Computed values

GGA-PBEsol gives BaSrSb4O12 [P2/m] (+2.25% uniaxial strain along [100], other dimensions held) a CBM effective mass of 0.40 mₑ.
r2SCAN meta-GGA gives tetragonal Bi1 Na1 O6 Ti2 [#99] ((001) biaxial strain, ε = +1.5%) (remark: doubtful) a CBM effective mass of 0.87 mₑ.
GGA-PBEsol predicts that double perovskite MgBa₂TeO₆ (at the lattice parameters of MgPb₂TeO₆) has a CBM effective mass of 0.37 mₑ.
PBE+D3(BJ) predicts that tetragonal Cl1 Hg1 I1 [#115] (sheared by +1.5% between the [100] and [001] axes) has a CBM effective mass of 0.19 mₑ.
GGA-PBEsol gives monoclinic Ge1 Hf1 O6 Si1 [#3] a CBM effective mass of 0.66 mₑ.
GGA-PBE gives cubic Au1 Cl6 K2 Sb1 [#225] a CBM effective mass of 0.28 mₑ.
GFN1-xTB (tight binding) gives tetragonal ordered Zr₀.₂₅Ti₀.₇₅O₂ [#115] ((110) biaxial strain, ε = -1.2%) a CBM effective mass of 1.15 mₑ.
GGA-PBEsol predicts that CaCl2-type CaBr₂ [#58] (uniaxial [010] strain of +0.5%) has a CBM effective mass of 0.78 mₑ.
r2SCAN meta-GGA predicts that HfSiO4 [Pmmm] (at 5 GPa) has a CBM effective mass of 0.65 mₑ.
GGA-PBEsol predicts that trigonal ordered Sn₀.₅Si₀.₅O₂ [#150] (at the lattice parameters of GeSiO₄) has a CBM effective mass of 0.41 mₑ.
GGA-PBE predicts that triclinic K2 Li8 Nb1 O10 Sb1 [#1] has a CBM effective mass of 0.86 mₑ.
vdW-DF-cx gives monoclinic Ge1 O7 Si1 Y2 [#8] (uniaxial [001] strain of +0.75%) a CBM effective mass of 0.48 mₑ.
PW91 gives cubic I6 K3 Mo1 [#225] (remark: doubtful) a CBM effective mass of 1.35 mₑ.
GGA-PBEsol predicts that orthorhombic Nb1 O4 Y1 [#65] has a CBM effective mass of 0.83 mₑ.
optB88-vdW gives tetragonal O6 Sn1 Sr2 Ti1 [#87] (-4.5% (100) biaxial strain, out-of-plane dimension fixed) (remark: doubtful) a CBM effective mass of 0.75 mₑ.
PBE+D3(BJ) gives trigonal Hf2 S4 Se2 Zr1 [#156] a CBM effective mass of 0.51 mₑ.
DFT-LDA predicts that monoclinic Cd1 Mn1 Te2 [#8] ((001) biaxial strain, ε = +1.5%) has a CBM effective mass of 1.13 mₑ.
r2SCAN+rVV10 predicts that cubic Na3 O4 Sb1 [#218] ((111) biaxial strain, ε = +2%) has a CBM effective mass of 0.42 mₑ.
GGA-PBE gives monoclinic Ir2 Li1 Na1 O4 [#10] ((010) biaxial strain, ε = -2.4%) a CBM effective mass of 1.04 mₑ.
PBE+D3(BJ) predicts that trigonal Ga3 In1 S1 Se3 [#156] (+2.25% (0001) biaxial strain, out-of-plane dimension fixed) has a CBM effective mass of 0.11 mₑ.
BLYP gives rhombohedral Al1 Ga1 O6 Sc2 [#146] a CBM effective mass of 0.65 mₑ.
GGA-PBE predicts that a freestanding sheet of Bi2 Sb4 Se6 Te3 (ε_biax = -1.2% in plane) has a CBM effective mass of 0.10 mₑ.
GGA-PBE gives rhombohedral Al1 Ga1 In1 O6 Sc1 [#146] (uniaxial [0001] strain of -3%) a CBM effective mass of 0.35 mₑ.
GGA-PBE gives trigonal Al1 Ga2 N3 [#156] (+3% uniaxial deformation along [11-20], cell otherwise fixed) a CBM effective mass of 0.20 mₑ.